DFT results

Al1 Ga1 O6 Sc2 in P-6m2, hexagonal, biaxial ε∥ = -3%, (0001) plane by DFT (LDA) → cell volume per atom 10.1 Å³/atom
Ge2 Se3 Sn2 Te1 in Pmmm, orthorhombic by DFT-PBE → cell volume per atom 26.7 Å³/atom
Ba2 O6 Sn1 Ti1 in P4/mmm, tetragonal by MACE-MPA-0 (machine-learned potential) → cell volume per atom 13.8 Å³/atom
K1 La1 O6 Sn2 in P4/mmm, tetragonal, at 5 GPa by DFT-PBE → cell volume per atom 13.4 Å³/atom